α-silicon nitride (P31c), interstitial O atom (Oᵢ); DD-RSH-CAM; nearest-neighbour O–N distance, charge state +1: 1.34 Å; nearest-neighbour O–N distance, charge state 0: 1.44 Å; nearest-neighbour O–Si distance, charge state -2: 1.69 Å
anosovite-type tantalum(V) nitride, interstitial O atom (Oᵢ); DD-RSH-CAM; nearest-neighbour O–N distance, charge state 0: 1.50 Å; nearest-neighbour O–Ta distance, charge state -2: 1.94 Å